Simulation summary

r2SCAN+U+rVV10 gives Cr8Mg3AgF48 [P-1] a compression modulus of 24 GPa.
r2SCAN+rVV10 predicts that LaCoSi [P4/nmm] has an E_f of -0.65 eV atom⁻¹.
DFT (r2SCAN) gives Pd5KAs3 [Cmcm] a calculated density of 7.84 g/cc, an E_compound − E_competing phases of -19 meV atom⁻¹, an E_coh per atom of 3.81 eV atom⁻¹ and an electronic density of states at the Fermi level N(EF) of 0.44 per eV per atom.
DFT (r2SCAN) predicts that FeSc6As2 [P-62m] has an elongation of the equilibrium crystal habit of 1.36, a Wulff shape flatness of 1, a fractional area of the dominant set of symmetry-equivalent faces on the Wulff polyhedron of 50 %, a weighted surface energy γ̄ (Wulff shape) of 1.13 J m⁻², an E_f of a 5 nm nanoparticle of -0.560 eV atom⁻¹ and a particle sphericity from the Wulff construction of 0.93.